DFT results

Compound	Case	Theory	Remark	Result
free-standing (100) slab of nonpolar orthorhombic (Pbcn) ZrO₂ with 6 cation layers	indices defined for lattice constants 5.0, 5.6, 5.2 Å, nothing adsorbed	one-shot HSE06 on r²SCAN+rVV10 orbitals and geometries	this method missed its lab check; the Pbcn crystal isn't quite a minimum; it may have no barrier to the lower form; only metastable; the k-mesh can miss a band edge	ionisation potential from the bulk valence band maximum at the higher-vacuum-level face 8.95 eV; ionization energy (IE) from the bulk VBM to the lower of the two faces' vacuum levels 8.92 eV
a free-standing (111) film of 5 cation layers cut from polar orthorhombic (Pca21) HfO2	polar axis c, with 2 H2O taken up on each face and 1 × (H⁺ taken off on the positive face and H⁺ added on the negative face) per 45 Å² cell	r²SCAN+rVV10	the same calculation in HSE06 missed its lab check; sensitive to the arrangement of H; the k-mesh can miss a band edge	ionization energy (IE) from the bulk VBM at the face with positive polarization charge 6.18 eV; ionization energy (IE) from the bulk VBM at the face with negative polarization charge 6.50 eV